Computed values

## TaCr2C2 (R-3m, no. 166)
r²SCAN+rVV10 results
theoretical band gap: 0.00 eV

## BeCP2 (I-42d, no. 122)
hybrid DFT (HSE06) results
theoretical band gap: 1.59 eV

## TiTa3 (Fm-3m, no. 225)
sX-LDA results
theoretical band gap: 0.00 eV

## C5H8NO3PS (P21/c)
HSE06+D3 results
theoretical band gap: 3.62 eV

## TlCrF6 (R-3, no. 148), +1.5% biaxial strain in the (0001) plane, other dimensions held
DFT (PBEsol) results
theoretical band gap: 0.47 eV

## Ba2CaRuSe6 (I4/m, no. 87), +2.4% biaxial strain in the (001) plane, other dimensions held
DFT (r2SCAN) results
theoretical band gap: 0.00 eV

## BaWO4 (I41/amd)
GW (G0W0 from r²SCAN) results
theoretical band gap: 7.09 eV

## Ho2CN2O2 (P-3m1, no. 164), at 20 GPa
CAM-B3LYP results
theoretical band gap: 8.14 eV